Computed values

K2VSe3 (Cmc21) by GGA-PBE => volume 30.3 Å³/atom
ilmenite potassium metaantimonate by HSE => theoretical lowest direct bandgap 4.90 eV, mass density 4.49 g/cm3, formation energy ΔE_cp relative to the most competing phases -87 meV atom⁻¹